Computed values

crystal  space group  method  critical temperature T_c (Coulomb pseudopotential μ* = 0.10) [K]  critical temperature T_c (Coulomb pseudopotential μ* = 0.16) [K]
BaPtSi3  I4mm  PBEsol with spin–orbit coupling  1.9  0.41
Zr6Ni16Si7  Fm-3m  r²SCAN  0.00  0.00
Sr2Pd6As3  P-62m  r²SCAN  0.00  0.00
BaPd2In3  Cmcm  r²SCAN  1.2  0.39
CsCl-type YTl  Pm-3m  r²SCAN  0.12  0.00